| Compound | Case | Functional | Remark | Mean optical permittivity |
|---|---|---|---|---|
| Hf0.5Zr0.5O2 in the tetragonal P42/nmc phase | 0 GPa, Hf16Zr16O64 quasirandom supercell, single configuration | PBEsol | not checked against measurements | 5.39 |
| monoclinic (P21/c) ZrO2 with Ge on 6.25% of the cation sites, with the dopants filling adjacent cation planes in turn, normal to the polar phase's b axis | stress-free, Zr30Ge2O64 cell | LDA | not checked against measurements | 5.24 |
| Ge-doped m-HfO2 (P21/c), 25 cat% Ge | 0 GPa, Hf24Ge8O64 quasirandom supercell, single configuration | r2SCAN+rVV10 | not checked against measurements; the monoclinic phase is strongly distorted | 4.52 |
| dual cation-doped m-HfO2 (P21/c) with La on 6.25% and Ce on 3.12% of cation sites and charge-compensating vacancies on 1.56% of O sites | 0 GPa, Hf29La2CeO63 quasirandom supercell, single configuration | r²SCAN | not checked against measurements | 4.62 |
| Te-substituted Pca2₁ HfO2, 6.25% of cation sites | 0 GPa, Hf30Te2O64 quasirandom supercell, single configuration | LDA | not checked against measurements | 5.33 |
| Te-doped m-Hf0.5Zr0.5O2 (P21/c), 6.25 cat% Te | 0 GPa, Hf15Zr15Te2O64 quasirandom supercell, single configuration | HSE06 | not checked against measurements | 4.48 |
| tetragonal P42/nmc ZrO2 with Ba substituting 3.12% of the cation sites and charge-compensating vacancies on 1.56% of the O sites | in-plane cell vectors of the polar phase's (001) plane scaled by +1% biaxial strain, own orientation of lowest energy, one special quasi-random Zr31BaO63 cell | LDA | not checked against measurements; the tetragonal cell is distorted, and is tetragonal only on average | 5.43 |
| tetragonal P42/nmc HfO2 with Nd substituting 12.5% of the cation sites and charge-compensating vacancies on 3.12% of the O sites | 0 GPa, Hf28Nd4O62 quasirandom supercell, single configuration | r2SCAN+rVV10 | not checked against measurements; the tetragonal cell is distorted, and is tetragonal only on average; the cell is held, and may deform if free | 4.69 |
| tetragonal (P42/nmc) Hf0.5Zr0.5O2 with La on 6.25% of the cation sites and compensating vacancies on 1.56% of the O sites | clamped to the polar phase's (001) plane at -3% biaxial strain, in its own lowest orientation, one quasi-random Hf15Zr15La2O63 cell | LDA | not checked against measurements; the tetragonal cell is distorted, and is tetragonal only on average | 5.33 |
| Bi-doped polar orthorhombic Hf0.5Zr0.5O2 (Pca2₁) with Bi on 18.8% of cation sites and charge-compensating vacancies on 4.69% of O sites | 0 GPa, Hf13Zr13Bi6O61 quasirandom supercell, single configuration | HSE06 | not checked against measurements | 4.78 |
| tetragonal P42/nmc ZrO2 with Sr substituting 3.12% of the cation sites and charge-compensating vacancies on 1.56% of the O sites | in-plane cell vectors of the polar phase's (001) plane scaled by -2% biaxial strain, own orientation of lowest energy, one special quasi-random Zr31SrO63 cell | LDA | not checked against measurements | 5.52 |
| Al-doped polar orthorhombic Hf0.75Zr0.25O2 (Pca2₁) with Al on 12.5% of cation sites and charge-compensating vacancies on 3.12% of O sites | 0 GPa, Hf21Zr7Al4O62 quasirandom supercell, single configuration | PBEsol | not checked against measurements | 4.96 |